ordered LiGa₀.₅Al₀.₅SeS in C2, #5 by MACE-MPA-0 (machine-learned potential) => compression modulus 42 GPa
ordered Mg₀.₂₅Cd₀.₂₅Zn₀.₅Te in P3m1, #156 by PET-OMat-S+D3(BJ) (machine-learned potential) => compression modulus 42 GPa
NiPd₂Sc₆Zn₃ in Cmmm, #65 by r²SCAN => compression modulus 98 GPa
ordered Ti₁.₅Zr₀.₅CAs in P3m1, #156 by PBEsol => compression modulus 177 GPa
PbSe₅Sn₄ in C2/m, #12 by PBEsol => compression modulus 55 GPa
ordered Ge₀.₅Sn₀.₅S₀.₅Se₀.₅ in R3̄m, #166 by PET-MAD-S 1.6 (machine-learned potential) => compression modulus 56 GPa
GaInS₃TeZn in P1, #1 by PET-OMAD-S+D3(BJ) (machine-learned potential) => compression modulus 44 GPa
ordered Nb₃Mo₁.₅W₀.₅ in Amm2, #38 by PBEsol => compression modulus 224 GPa
B₅N₄Sb in I4̄, #82 by GFN1-xTB (tight binding) => compression modulus 240 GPa
CsSeTeY in R3m, #160 by PET-OMat-S (machine-learned potential) => compression modulus 30 GPa
ordered LiMg₀.₅Hg₀.₅N in R3m, #160 by PBEsol => compression modulus 94 GPa
ordered In₀.₅Al₀.₅BSb₂ in Pmm2, #25 by PET-OMat-S (machine-learned potential) => compression modulus 61 GPa
LiAgO in Cmmm by MACE-MPA-0 (machine-learned potential) => compression modulus 77 GPa
CTaZr in P31m, #157 by SevenNet-0 (machine-learned potential) => compression modulus 213 GPa
InRb₂S₄Sc in P2/m, #10 by PBEsol => compression modulus 49 GPa
FeNiZn2 in P4/mmm by SevenNet-0 (machine-learned potential) (remark: doubtful: it relaxed to a cell whose proportions differ from the given one's by over 8%) => compression modulus 134 GPa
Mg₂O₇V₂ in C2/m, #12 by PBEsol => compression modulus 111 GPa
CdNaS₂Tl in C2/m, #12 by PET-OMAD-S (machine-learned potential) => compression modulus 29 GPa
CuRbSe in P6̄m2, #187 by PBEsol => compression modulus 39 GPa
CuLaSn in P6₃mc, #186 by PBEsol => compression modulus 71 GPa
MoWO5 in Amm2 by PBEsol => compression modulus 236 GPa
CsAcTe2 in P63/mmc by PBEsol => compression modulus 25 GPa
EuPtSiSn₂ in I4mm, #107 by PBEsol => compression modulus 85 GPa
GeIrTi in P6₃/mmc, #194 by PBEsol => compression modulus 211 GPa
Sc2NiAl8 in P4/mmm by MACE-MPA-0 (machine-learned potential) => compression modulus 102 GPa
Ag₂MgSiTe₄ in I4̄2m, #121 by PET-OMat-S+D3(BJ) (machine-learned potential) => compression modulus 44 GPa
AgGeNO in Pmc21 by MACE-MPA-0 (machine-learned potential) => compression modulus 68 GPa
Sc₃Zr in P4/mmm, #123 by PET-OMAD-S (machine-learned potential) => compression modulus 57 GPa
Li₃LuSc₂Te₆ in P3̄1m, #162 by MACE-MPA-0 (machine-learned potential) => compression modulus 35 GPa
HgCd2STe2 in Cm by PET-OMAD-S (machine-learned potential) => compression modulus 45 GPa
HfSe₄Sr₂ in I4/mmm, #139 by PBEsol => compression modulus 55 GPa
Ga₄Sn in C2/m, #12 by PBEsol => compression modulus 53 GPa